DFT results

| Formula | Symmetry | Case | Theory | Remark | Result |
|---|---|---|---|---|---|
| ordered Hf₀.₅Zr₀.₅O₂ | Pc | Ta atom occupying a Hf lattice site neighboring a F atom occupying an O lattice site (TaHf–FO), an ordered alloy, in its lowest form at each charge | DD-r2SCAN | the pair may not be bound; not checked against measurements | P_min (q = +2, EF at VBM), lowest principal value of the elastic dipole tensor Pij (P > 0 for expansion) -8.0 eV; median eigenvalue of Pij for q = +2 and EF = Ev (positive = lattice expansion) -2.9 eV; elastic dipole tensor, max. principal value (q = +2, EF at VBM, > 0 for expansion) 3.3 eV |
| an extra Ag atom in amorphous Si2N2O | - | Fermi level at mid-gap | PBEsol on r2SCAN geometries | not checked against measurements; a learned potential made the glass; the guest binds to a flaw of the glass in some cells; this method may prefer other sites | lowest-energy charge state 1 e |